DFT results

Q: What does r2SCAN, from the optical spectrum give for MgGa2 (space group P6/mmm)?
A: The plasma frequency of the conduction electrons is 9.83 eV.

Task: estimate the r2SCAN, from the optical spectrum result for Sc4IrIn3 (space group P4/mmm).
Answer: plasma frequency of the conduction electrons 3.52 eV

Task: estimate the r2SCAN, from the optical spectrum result for Nb5S2 (space group I4/mmm).
Answer: plasma frequency of the conduction electrons 3.96 eV

Q: What does r2SCAN, from the optical spectrum give for LaC (space group #139)?
A: The plasma frequency of the conduction electrons is 5.01 eV.

Q: What does r2SCAN, from the optical spectrum give for PtMn3N antiperovskite?
A: The plasma frequency of the conduction electrons is 2.39 eV.

Task: estimate the r2SCAN, from the optical spectrum result for Mo5B3 (space group #140).
Answer: plasma frequency of the conduction electrons 5.67 eV

Q: What does r2SCAN, from the optical spectrum give for GaNb3C2 (space group #194)?
A: The plasma frequency of the conduction electrons is 2.54 eV.

Q: What does PBEsol, from the optical spectrum give for Ti2S (space group #58) (wavelength: 633, thickness: 10)?
A: The plasma frequency of the conduction electrons is 2.19 eV.

Q: What does r2SCAN, from the optical spectrum give for Co3Sc2Si (space group #194)?
A: The plasma frequency of the conduction electrons is 2.19 eV.

Q: What does r2SCAN, from the optical spectrum give for PtCaSr (space group #14)?
A: The plasma frequency of the conduction electrons is 2.44 eV.

Task: estimate the r2SCAN, from the optical spectrum result for PbPdCa (space group #189).
Answer: plasma frequency of the conduction electrons 3.69 eV

Q: What does r2SCAN, from the optical spectrum give for Al13Ba7 (space group #164)?
A: The plasma frequency of the conduction electrons is 2.99 eV.

Task: estimate the r2SCAN, from the optical spectrum result for InPt2Y (space group #194).
Answer: plasma frequency of the conduction electrons 4.78 eV

Task: estimate the r2SCAN, from the optical spectrum result for Al6Cr (space group #63) (wavelength: 633, thickness: 10).
Answer: plasma frequency of the conduction electrons 2.26 eV

Q: What does r2SCAN, from the optical spectrum give for Ca3NiSn3 (space group C2/m) (wavelength: 633, thickness: 10)?
A: The plasma frequency of the conduction electrons is 2.93 eV.

Task: estimate the r2SCAN, from the optical spectrum result for CrBa3Se5 (space group #193).
Answer: plasma frequency of the conduction electrons 2.61 eV

Task: estimate the r2SCAN, from the optical spectrum result for Pt3Si2 (space group Cmcm).
Answer: plasma frequency of the conduction electrons 5.60 eV

Q: What does r2SCAN, from the optical spectrum give for La4Sn2O (space group I4/mmm)?
A: The plasma frequency of the conduction electrons is 2.18 eV.

Q: What does r2SCAN, from the optical spectrum give for cubic Laves phase terbium dialuminide?
A: The plasma frequency of the conduction electrons is 3.62 eV.

Task: estimate the r2SCAN, from the optical spectrum result for Sn2GaTa5 (space group #140).
Answer: plasma frequency of the conduction electrons 3.15 eV

Q: What does r2SCAN, from the optical spectrum give for Sc3Se2S (space group Immm)?
A: The plasma frequency of the conduction electrons is 4.53 eV.

Q: What does r2SCAN+rVV10, from the optical spectrum give for ZnNd4Te3 (space group #221)?
A: The plasma frequency of the conduction electrons is 2.61 eV.

Task: estimate the r2SCAN, from the optical spectrum result for delta-SnAu (wavelength: 1550, thickness: 10).
Answer: plasma frequency of the conduction electrons 7.57 eV

Task: estimate the r2SCAN, from the optical spectrum result for SnIrLa3 (space group #62).
Answer: plasma frequency of the conduction electrons 1.60 eV

Task: estimate the r2SCAN+rVV10, from the optical spectrum result for Ga2NiNd (space group #65).
Answer: plasma frequency of the conduction electrons 4.61 eV

Task: estimate the r2SCAN, from the optical spectrum result for PrIr3Be2 (space group P6/mmm).
Answer: plasma frequency of the conduction electrons 5.33 eV

Q: What does r2SCAN+rVV10, from the optical spectrum give for In5Se8 (space group F-43m)?
A: The plasma frequency of the conduction electrons is 1.49 eV.

Q: What does r2SCAN, from the optical spectrum give for PdTe5 (space group #10)?
A: The plasma frequency of the conduction electrons is 5.31 eV.

Q: What does r2SCAN, from the optical spectrum give for Zr5Sn3B (space group P63/mcm)?
A: The plasma frequency of the conduction electrons is 2.71 eV.

Q: What does r2SCAN+rVV10, from the optical spectrum give for CaSb3O6 (space group R-3)?
A: The plasma frequency of the conduction electrons is 0.99 eV.

Task: estimate the r2SCAN, from the optical spectrum result for PtSi2 (space group #58).
Answer: plasma frequency of the conduction electrons 4.05 eV

Q: What does r2SCAN, from the optical spectrum give for Sn4Pd6La (space group #187)?
A: The plasma frequency of the conduction electrons is 3.53 eV.